Simulation summary

Q: What does dielectric-dependent PBE0 give for a film of amorphous Si0.6Ta0.4O1.6N0.4 on 1L MoTe2 (remark: a learned potential made the glass; this method failed its lab check)?
A: The computed Eg of the dielectric is 5.468 eV.

Task: estimate the dielectric-dependent PBE0 result for amorphous Zr0.9P0.1O2.05 on Si (remark: a learned potential made the glass; this method failed its lab check).
Answer: computed Eg of the dielectric 5.795 eV